Relaxed structures from a DFT study of the gas-phase protolysis InCl2F + HCl → InCl3 + HF

They can include metastable forms and fragments. Learned potentials proposed many of the starting structures.

The products' complex (3 Cl, 1 F, 1 H and 1 In atoms, singlet), relaxed in ωB97X-D3(BJ):
6
pbc="F F F"
In 0.253 0.314 0.648
Cl -0.189 -1.137 2.357
Cl -0.408 2.502 0.686
F -1.117 -0.575 -1.101
Cl 1.843 -0.317 -0.934
H -0.381 -0.787 -1.656

The reactants' complex (3 Cl, 1 F, 1 H and 1 In atoms, singlet), relaxed in ωB97X-D3(BJ):
6
pbc="F F F"
In -0.589 0.473 -0.108
Cl -2.58 -0.593 0.232
Cl -0.086 2.587 0.597
F 0.524 -0.228 -1.581
Cl 1.25 -1.105 1.074
H 1.482 -1.135 -0.213
